Within r2SCAN-D4//ωB97X-D3(BJ), the gas-phase dissociative ionization e⁻ + Ga(NCO) → Ga + NCO⁺ + 2 e⁻ (remark: not checked against measurements) is found to have a reaction threshold energy from thermochemistry at 0 K of 16.31 eV.

Within r2SCAN+rVV10, the etch step HCl(g) → Cl (on 1 Si) + H (on 1 N) (HCl splitting its H-Cl bond, starting over Si and N) on bare β-Si3N4(10-10) (1.32 nm² cell) (remark: not checked against measurements) is found to have an E_ads of the reactant (negative if bound) of -0.66 eV.

Ni substituting for Si at the metastable form of the coincidence interface of Si-terminated NiSi2(111) with O-terminated α-quartz SiO2(0001) (substituting on the most compressed Si site, one antisite atom per 0.88 nm², matched at 7:4 surface cells, rotated by 19.1°, SiO2 strained by 2.4% and 2.4%) was studied in DFT-r2SCAN (remark: not checked against measurements; an idealized interface, with no sites tried inside the SiO2; the partner has distorted; the clean interface may be only metastable; the antisite atom relaxes over 1 Å off that site), where its solute binding energy relative to a substitutional site in bulk NiSi2, negative if bound equals 3.01 eV.

CH3CCHCCH on the Si-terminated (111) surface of NiSi2 was studied in optB88-vdW//rev-vdW-DF2 (remark: the same calculation in rev-vdW-DF2 missed its lab check), where its reaction energy of formation from gaseous CH4 and gaseous H2 equals 5.38 eV.

Within r2SCAN+rVV10, isolated fluorine adatom on an unsupported phosphorene monolayer (remark: not checked against measurements) is found to have a binding energy of the free neutral atom to the sheet (positive if bound) of 2.97 eV.

Within r2SCAN+rVV10, an O atom (bonded to 2 Si; one of 4 alike) of gaseous octamethylcyclotetrasiloxane (OMCTS) (molecule in isolation) is found to have a length of the O–Si bond of 1.64 Å.

Within DFT-PBEsol, a 4-atom indium nucleus on clean TiN(111) (Ti-terminated) (non-reacted adsorption configuration) (remark: the same calculation in r2SCAN+rVV10 missed its lab check; includes a change of the slab's own moment; a larger cell may hold a lower, longer shape; the slab's magnetism may be an artefact) is found to have an energy of the heaped or upright form less the flat-lying form of 1.01 eV.

The reaction O-H* + SiCl4 → O-SiCl3* + HCl (first ligand exchange) on OH/H-terminated Si(100)-(2×1) (one of each per dimer, all OH on the same side of the dimer row) (calculated in a cell of 1.18 square nanometers) was studied in r2SCAN+rVV10 (remark: so low a frequency is only rough), where its TS imaginary frequency (lower bound) equals 95 1/cm.

the fourth transition state in the aqueous oxidation of the Si-Si bond of SiF3-SiH3 (a cluster model of silicon) by HO2⁻ (3 further explicit waters, etchant at 1 mol/L, multistep oxidation; at this point: Si-O breaks) was studied in B3LYP-D4/C-PCM, where its d(Si–Si) for the bond to the leaving group equals 2.368 Å and its imaginary frequency magnitude equals 53 1/cm.

the reaction Al(iPr-amd)Cl* → Al(iPr-amd)* + Cl* on Al/Co-terminated CoAl(110) (iPr-amd: N,N'-diisopropylacetamidinate) was studied in rev-vdW-DF2 (remark: this method puts whole depositions too far uphill; the program warned about an electronic state), where its reaction energy at infinite separation of the adsorbed species equals -0.14 eV.

Within rev-vdW-DF2, a layer of H adatoms on NiSi(010) with Ni/Si termination (lattice constants b < a < c) (1.16 nm² of surface per periodic cell) is found to have an electron work function at a surface coverage of 0.9 nm⁻² of 5.01 eV, a mean Bader charge per adsorbate at 0.9 per nm² of -0.63 e, an electron work function at a surface coverage of 3.5 nm⁻² of 4.99 eV, a mean Bader charge per adsorbate at 3.5 per nm² of -0.63 e, an electron work function at a surface coverage of 6.9 nm⁻² of 5.05 eV and a mean Bader charge per adsorbate at 6.9 per nm² of -0.62 e.

A Zn atom (bonded to 4 O at 1.90 to 2.10 Å) in amorphous gallium-zinc oxide (1:5 Ga:Zn) (undefected host, quenched structure no. 1) was studied in LAK on r2SCAN geometries (remark: such values missed their lab check; a learned potential made the glass), where its electric quadrupole interaction constant C_Q(⁶⁷Zn) equals 38.5 MHz.

Within DFT (LDA), BaTiO3 perovskite (2 Al_Ti + 1 O vacancy per 8 f.u.) (lowest arrangement found, stress-free, space group P4mm, pseudocubic axes a ≤ b ≤ c, single domain at 0 K and fixed strain) (remark: the same calculation in r2SCAN+rVV10 missed its lab check; the cell is polar, so this may be a frozen ferroelectric's response) is found to have a dielectric constant along b between fields of ±1 MV/cm of 80.7, a b-axis polarisation at 1 MV/cm relative to zero field of 7.05 μC/cm² and a dielectric energy density at an applied field of 1 MV/cm in the b direction of 3.31 J/cm³.

An N atom (bonded to 2 C and Hf; one of 2 alike) of intact adsorbed Hf(NMe2)4 on bare Al(111) (coverage 0.91 per nm²) was studied in r2SCAN on r2SCAN+rVV10 geometries, where its ground-state QTAIM charge of N equals -1.28 e.

Within DFT-r2SCAN, an O atom (bonded to 2 In and 1 Zn; 2.56 Å from the defect) at interstitial H (charge +1; as a hydroxyl; nearest metals Zn at 2.3 Å, In at 2.5 Å, Zn at 2.7 Å, Zn at 2.7 Å and Zn at 2.8 Å) in amorphous In-Zn oxide (In:Zn = 1:3) (remark: such values missed their lab check; a learned potential made the glass; includes a lasting rearrangement of the glass) is found to have a NQCC C_Q for ¹⁷O of 3.90 MHz and an asymmetry parameter η of the electric field gradient tensor of 0.60.

Within RPBE on rescaled rev-vdW-DF2 geometries, one sulfur atom incorporated on the silicon sublattice in the outermost plane of the silicon-terminated (011) face of PtSi (cell edges b₀ < a₀ < c₀) (remark: the same calculation in rev-vdW-DF2 missed its lab check on pure metals; metastable, as the impurity lies lower away from the site) is found to have an energy to replace one silicon atom with sulfur, using gaseous H2S minus H2 as the source and solid silicon as the sink of 0.57 eV and a solute segregation energy (zero at the corresponding site 5.1 Å deep, negative where this site is more stable) of -1.72 eV.

EtSH adsorbed on bare monoclinic ZrO2(-111) (molecularly adsorbed at 0.75 per nm²) was studied in rev-vdW-DF2//r2SCAN+rVV10 (remark: not checked against measurements), where its binding energy to the surface (negative if bound) equals -0.98 eV.

Within r2SCAN+rVV10 with HSE06 band edges, Pb substituting for B (PbB) in h-boron nitride in P6_3/mmc (remark: this method missed its lab check) is found to have an upper limit of the stable charge-state range of 1 e and a lowest stable charge state q of -1 e.

substitutional Ta on one Si site 4.1 Å below the Si-terminated NbSi2(10-12) surface was studied in RPBE on rescaled rev-vdW-DF2 geometries (remark: the same calculation in rev-vdW-DF2 missed its lab check on pure metals), where its substitution energy E_sub (Ta on the Si site, elemental solid reference states) equals 1.77 eV.

Within HSE06 on r2SCAN geometries, an In atom (bonded to 5 O; 3.44 Å from the defect) at an O vacancy holding one H (charge +1; as H on metal; the missing O was bonded to 2 In, 1 Ga and 1 Zn; nearest metals Ga at 1.9 Å, Zn at 2.5 Å, In at 2.7 Å, In at 3.1 Å and In at 3.6 Å) in amorphous multicomponent oxide with In, Ga and Zn cations in a mole ratio of 3:2:1 (remark: such values missed their lab check, which had only other elements; a learned potential made the glass) is found to have a ¹¹⁵In NMR quadrupolar coupling parameter C_Q of 169 MHz.

An O atom (bonded to 3 Ga; 3.82 Å from the defect) at interstitial H (charge -1; as H on metal; nearest metals Ga at 1.6 Å, Ga at 2.6 Å, Ga at 3.1 Å, Ga at 3.2 Å and Ga at 3.3 Å) in amorphous In-Ga oxide (In:Ga = 1:5) was studied in DFT-r2SCAN (remark: such values missed their lab check; a learned potential made the glass; usually not the lowest form at this charge), where its NQCC C_Q for ¹⁷O equals 6.00 MHz and its asymmetry parameter η of the electric field gradient tensor equals 0.45.

Within a collision-limit estimate on ωB97M(2)//PBE0-D3(BJ), the gas-phase reaction AuMe3(NMe3) → AuMe3 + NMe3 (remark: not checked against measurements) is found to have a log10(k∞,max/s⁻¹) at 200 °C of 4.8, a log10(k∞,max/s⁻¹) at 300 °C of 7.2 and a log10(k∞,max/s⁻¹) at 400 °C of 8.8.

an O vacancy binding two H atoms in amorphous Ga-Zn-O (Ga:Zn = 2:1) (EF at the CBM, chemical potentials referenced to ½O2 and ½H2) was studied in HISS (remark: a learned potential made the glass; not checked against measurements), where its standard deviation of the formation energy over sites, charge state +2 equals 0.69 eV and its standard deviation of the formation energy over sites, charge state 0 equals 0.29 eV.

Within scalar-relativistic r2SCAN, an isolated pair of neutral Se and Ta atoms (lowest electronic state found, spin-unrestricted) is found to have a net unpaired electron count at an internuclear distance of 1.4 Å of 3.

PPd5Zn in P4/mmm was studied in r2SCAN + Boltzmann transport (remark: this method missed its lab check), where its ρa(295 K), phonon-limited equals 12.9 μΩ cm, its electrical resistivity due to phonon scattering at 295 K, current along c equals 10.6 μΩ cm and its direction-averaged phonon-limited resistivity at 295 K equals 12.0 μΩ cm.

An O atom (bonded to 2 In and 2 Zn; 3.52 Å from the defect) at an O vacancy (charge +2; the missing O was bonded to 1 In, 2 Ga and 1 Zn; nearest metals Ga at 1.9 Å, Ga at 2.0 Å, Zn at 2.1 Å, In at 2.5 Å and Zn at 3.7 Å) in low-density amorphous structure of InGaZnO4 at 5.24 grams per cubic centimetre was studied in DFT-r2SCAN (remark: not checked against measurements; a learned potential made the glass; includes a lasting rearrangement of the glass; without the cell's charged background, about 0.2 eV higher per unit of positive charge; with the core hole its sign may differ), where its initial-state contribution to the O 1s binding energy shift from the average over O atoms in the defect-free film equals 0.32 eV and its initial-state O 1s core-level binding energy shift relative to the same atom in the defect-free structure equals 0.21 eV.

N substituting for O next to Al substituting for Zr (NO–AlZr) in ordered Hf0.5Zr0.5O2 in Pc (ordered alloy, ground-state structure in each charge state) was studied in DFT-r2SCAN (remark: not checked against measurements), where its charge-state +1 relaxation volume, Fermi level pinned to the valence band edge equals 1.1 Å3 and its relaxation volume of the defect with charge +1, electron chemical potential at the CBM equals 3.1 Å3.

the gas-phase dissociative ionization e⁻ + InH2(NMe3) → InH(NMe3) + H⁺ + 2 e⁻ was studied in ωB97M-V//ωB97X-D3(BJ) (remark: not checked against measurements), where its reaction threshold energy from thermochemistry at 0 K equals 15.15 eV.

Within rev-vdW-DF2//r2SCAN+rVV10, Rh(111) + 1.3 H/nm² (adsorbed on the bare surface) (simulation cell with a 0.75 nm² cross-section parallel to the surface) (remark: its electronic state is in doubt; r2SCAN+rVV10 missed its lab check on level shifts; r2SCAN+rVV10's magnetism here may be an artefact) is found to have a work function of 5.46 eV and a ΔΦ relative to the unmodified surface of 0.02 eV.

SiF3 adsorbed on Mo(321) with an Si precoverage of 16.2 nm⁻² (1.11 nm² of surface per periodic cell) was studied in rev-vdW-DF2, where its shortest Si-Si bond length at the adsorbate/surface interface equals 2.36 Å and its adsorbate F–Si bond length equals 1.60 Å.

Within rev-vdW-DF2, subsurface interstitial H under the Si-terminated tetragonal WSi2(112) surface (1.2 H atoms/nm², most stable site 2.15 to 4.3 Å deep) is found to have a H height above the topmost atoms of the clean surface of -3.57 Å, a distance from the hydrogen atom to its nearest silicon neighbor of 1.77 Å, a distance from the hydrogen atom to its nearest tungsten neighbor of 1.84 Å and a net Bader charge of H of -0.56 e.

Within r2SCAN+rVV10, an MFM capacitor of tetragonal (P4mm) BaTiO3 (001) with its TiC(001) top and bottom electrodes shorted (16 cation planes thick, ending in TiO2 below and BaO above, rock-salt TiC strained to fit the film, abrupt single-domain model, polarized toward the top interface) (remark: not checked against measurements; the electrode is strained by up to 8.2%) is found to have an out-of-plane polarization at the film center normalized to the bulk value of 87 %.